{"compound": "wurtzite aluminium nitride", "system": "yttrium-on-aluminum substitution (YAl), charge +1, spin 1/2, about Cs symmetry, nucleus: Al with 4 N at 1.87 to 1.90 Å, 4.53 Å from the atom with the most spin, mean of 2 alike", "method": "DD-PBE0 on HSE06 geometries", "remark": "the isotropic part lacks core polarization", "²⁷Al Fermi contact coupling A_iso [MHz]": 1.10, "²⁷Al anisotropic hyperfine constant b (A∥ = a + 2b) [MHz]": 1.84}